DFT results

Q: What does r2SCAN+D3(BJ) give for a neutral native Sn interstitial in Ge8SiSn3 (space group Cm, #8) (36-atom simulation cell)?
A: The computed energy gap between occupied and unoccupied states is 0.000 eV.

Task: estimate the HSE06 hybrid DFT result for a neutral O-site vacancy (site 3 of 8) in O8SiTi3 (space group Pm, #6) (24-atom simulation cell).
Answer: computed energy gap between occupied and unoccupied states 2.442 eV

Q: What does N12 give for As incorporated on the Se sublattice (site 1 of 4) in Cd3PbSe4 (space group Pm, #6) (As doping level: 25%)?
A: The computed energy gap between occupied and unoccupied states is 0.000 eV.

Task: estimate the TASK result for a neutral Ge vacancy (site 3 of 10) in Ge5Si2 (space group R3m) (42-atom cell).
Answer: computed energy gap between occupied and unoccupied states 0.000 eV

Q: What does PBE0 give for Pb2AuI7 (space group P-1)?
A: The computed energy gap between occupied and unoccupied states is 2.358 eV.

Task: estimate the DFT-LDA result for Mg6Cd9Bi2Se13 (space group Cm) (far pair).
Answer: computed energy gap between occupied and unoccupied states 0.167 eV

Task: estimate the HSE06 hybrid DFT result for a neutral Br vacancy (site 2 of 3) in Na3VBr6 (space group C2) (30-atom cell).
Answer: computed energy gap between occupied and unoccupied states 0.806 eV, net spin magnetization integrated over the cell 7 μ_B and maximum atom-resolved spin moment 2.622 μ_B

Q: What does DD-r2SCANH give for a neutral K interstitial in K2Na3AuO4 (space group C2/m) (30-atom cell)?
A: The computed energy gap between occupied and unoccupied states is 2.790 eV, the net spin magnetization integrated over the cell is 1 μ_B and the maximum atom-resolved spin moment is 0.425 μ_B.

Task: estimate the r2SCAN meta-GGA result for Ga6NP5 (space group P3m1, #156).
Answer: computed energy gap between occupied and unoccupied states 0.000 eV

Task: estimate the HSE06 hybrid DFT result for Cd incorporated on the Na sublattice in MgNaSb (space group P4/nmm, #129) (Cd doping level: 25%).
Answer: computed energy gap between occupied and unoccupied states 0.000 eV

Q: What does DD-r2SCANH give for neutral Si on the Ru site (site 3 of 5) in Ge3Ru4Si3 (space group C2, #5) (40-atom simulation cell)?
A: The computed energy gap between occupied and unoccupied states is 0.158 eV.

Q: What does AM05 give for Bi incorporated on the S sublattice (site 1 of 4) in RbS2Sb (space group P-1, #2) (1 of 16 replaced)?
A: The computed energy gap between occupied and unoccupied states is 0.241 eV.

Q: What does HSE06 hybrid DFT give for vanadium incorporated on the Cu sublattice in 2H-CuO2Sc (space group P6_3/mmc, #194) (V doping level: 12.5%)?
A: The computed energy gap between occupied and unoccupied states is 0.929 eV, the net spin magnetization integrated over the cell is 2 μ_B and the maximum atom-resolved spin moment is 1.551 μ_B.

Task: estimate the r2SCAN meta-GGA result for Co incorporated on the Si sublattice (site 7 of 10) in GeSi10Sn (space group Pmm2, #25) (1 of 20 replaced).
Answer: computed energy gap between occupied and unoccupied states 0.000 eV

Task: estimate the HSE06 hybrid DFT result for Rh substituting for Ta in TaTe4 (space group C2/c) (1 in 6).
Answer: computed energy gap between occupied and unoccupied states 0.000 eV

Q: What does r2SCAN+rVV10 give for Re incorporated on the Pt sublattice (site 2 of 3) in platinum(II) sulfide (space group P4_2/m, #84) (1 of 16 replaced)?
A: The computed energy gap between occupied and unoccupied states is 0.000 eV.

Task: estimate the r2SCAN+D4 result for Bi incorporated on the Se sublattice (next to 1 Se) in lanthanum diselenide (space group P2_1/c, #14) (1 of 16 replaced).
Answer: computed energy gap between occupied and unoccupied states 0.000 eV

Q: What does mBEEF give for Ag incorporated on the Hg sublattice in Cu2HgO4 (space group I4_1/a, #88) (1 of 4 replaced)?
A: The computed energy gap between occupied and unoccupied states is 0.000 eV.

Task: estimate the DFT-LDA result for a neutral Si vacancy (site 3 of 4) in SnSi4Ge5 (space group Imm2) (30-atom cell).
Answer: computed energy gap between occupied and unoccupied states 0.000 eV

Q: What does LAK give for In incorporated on the Mg sublattice (4-fold site) in Mg4RbSb3 (space group R-3m, #166) (1 of 16 replaced) (remark: doubtful: the moment doesn't fit the electron count, so bands are partly filled on this k-mesh)?
A: The computed energy gap between occupied and unoccupied states is 0.000 eV.

Task: estimate the DSH result for a neutral O-site vacancy (site 4 of 5) in AlNbO7Sc2 (space group Cm, #8) (33-atom simulation cell).
Answer: computed energy gap between occupied and unoccupied states 3.963 eV

Q: What does B3LYP give for CaO5V2 (space group Pmmn, #59) (remark: not the ground state)?
A: The computed energy gap between occupied and unoccupied states is 3.253 eV and the maximum atom-resolved spin moment is 0.776 μ_B.

Task: estimate the HSE06 hybrid DFT result for Sb substituting for Te (site 2 of 8) in MgCd7Te8 (space group R3m) (1 in 24).
Answer: computed energy gap between occupied and unoccupied states 0.000 eV

Task: estimate the mBEEF result for a neutral Sc-site vacancy in AsScSe (space group I4/mmm, #139) (30-atom simulation cell).
Answer: computed energy gap between occupied and unoccupied states 0.000 eV